DFT results

We ran DFT-PBEsol on Mg6Ir2Ag [P-3m1] and found that its bulk modulus is 86 GPa.
When CaBaAsH [P6$_3$mc, #186] (on the lattice of BaCaPH) is calculated with DFT-PBEsol, the bulk modulus is 41 GPa.
When Nb3CrN4 [R-3m] is calculated with SevenNet-l3i5 (machine-learned potential), the bulk modulus is 282 GPa.
When SrLaFeSnO6 [Pc] is calculated with DFT-r2SCAN (remark: not the ground state), the bulk modulus is 167 GPa.